Simulation summary

According to RPBE + dilute-defect thermodynamics with r2SCAN vibrations, interstitial Al in cubic Zr₃Al (Pm3̄m, #221) (in an open site, not as a dumbbell, lowest such form found) (remark: not checked against measurements) has a lg cd at thermal equilibrium, 400 °C, stoichiometric material, cd per lattice site of -23.8, a log₁₀ of the thermal-equilibrium defect concentration per lattice site at 400 °C for an 0.2 at.% Al excess of -21.9 and a log₁₀ of the thermal-equilibrium defect concentration per lattice site at 400 °C for an 0.2 at.% Zr excess of -25.6.
According to PBEsol + dilute-defect thermodynamics with r2SCAN vibrations, interstitial Al in cubic Al₂Y (Fd3̄m, #227) (in an open site, not as a dumbbell, lowest such form found) (remark: not checked against measurements) has a lg cd at thermal equilibrium, 400 °C, stoichiometric material, cd per lattice site of -25.0, a log₁₀ of the thermal-equilibrium defect concentration per lattice site at 400 °C for an 0.2 at.% Al excess of -22.2 and a log₁₀ of the thermal-equilibrium defect concentration per lattice site at 400 °C for an 0.2 at.% Y excess of -27.9.
At the PBEsol + dilute-defect thermodynamics with r2SCAN vibrations level, an Al-on-Pd antisite defect in cubic PdAl (P2₁3, #198) (remark: not checked against measurements) shows a lg cd at thermal equilibrium, 400 °C, stoichiometric material, cd per lattice site of -11.1, a log₁₀ of the thermal-equilibrium defect concentration per lattice site at 400 °C for an 0.2 at.% Al excess of -2.7 and a log₁₀ of the thermal-equilibrium defect concentration per lattice site at 400 °C for an 0.2 at.% Pd excess of -19.4.
According to r2SCAN + dilute-defect thermodynamics with r2SCAN vibrations, Al vacancy in RhAl (Pm-3m) (remark: this method missed its lab check on diffusion in compounds) has a lg cd at thermal equilibrium, 400 °C, stoichiometric material, cd per lattice site of -7.7, a log₁₀ of the thermal-equilibrium defect concentration per lattice site at 400 °C for an 0.2 at.% Al excess of -13.1 and a log₁₀ of the thermal-equilibrium defect concentration per lattice site at 400 °C for an 0.2 at.% Rh excess of -2.4.